Computed values

1. AuCuSn2 (space group P-3m1): DFT-PBEsol mean density of states in a window of roughly ±0.2 eV centred on E_F 0.337 states/eV per atom, average electron speed at the Fermi level 11.03 10⁵ m/s
2. PdPt7GeSi7 (space group P1): PET-MAD-S 1.6 (machine-learned potential) highest Γ-point phonon frequency of the simulation cell 379.9 cm-1, E_mix (ref. Pt8GeSi7 and Pd8GeSi7, both Pm) -4.660 meV per atom